DFT results

1. amorphous ternary oxide containing indium and gallium in a mole ratio of 1 to 5, O atom (bonded to 1 In and 2 Ga; 3.91 Å from the defect) at interstitial H (charge -1; as a hydroxyl; nearest metals Ga at 2.2 Å, Ga at 2.3 Å, In at 2.7 Å, Ga at 3.3 Å and Ga at 3.6 Å): HSE06 on r2SCAN geometries (remark: such values missed their lab check; a learned potential made the glass; the structure isn't a minimum in HSE06; it may ionize in a larger cell; metals trap two of the electrons, and in HSE06 such forms are almost never as stable as charge +1) oxygen-17 quadrupolar coupling C_Q 5.39 MHz
2. amorphous Ga-Zn oxide (Ga:Zn = 2:1), O atom (bonded to 3 Ga; 2.68 Å from the defect) at an O vacancy holding one H (charge +1; as H on metal; the missing O was bonded to 2 Ga and 1 Zn; nearest metals Zn at 1.7 Å, Ga at 1.8 Å, Ga at 3.1 Å, Ga at 3.3 Å and Ga at 3.3 Å): DFT-r2SCAN (remark: such values missed their lab check; a learned potential made the glass) oxygen-17 quadrupolar coupling C_Q 6.26 MHz, quadrupolar asymmetry parameter ηQ 0.35
3. amorphous ternary oxide containing gallium and zinc in a mole ratio of 1 to 1, O atom (bonded to 1 Ga and 3 Zn at 1.88 to 2.34 Å), pristine, quenched model 4: LAK on r2SCAN geometries (remark: such values missed their lab check; a learned potential made the glass) oxygen-17 quadrupolar coupling C_Q 2.38 MHz
4. amorphous ternary oxide containing indium and gallium in a mole ratio of 1 to 1, O atom (bonded to 2 In and 1 Ga; 3.68 Å from the defect) at an O vacancy with one H 3.0 Å away (charge +1; as H on metal; the missing O was bonded to 2 In and 2 Ga; the metals nearest to the vacant site are In at 2.2 Å, Ga at 2.4 Å, Ga at 2.4 Å, In at 2.8 Å and Ga at 3.4 Å): HSE06 on r2SCAN geometries (remark: such values missed their lab check; a learned potential made the glass) oxygen-17 quadrupolar coupling C_Q 4.83 MHz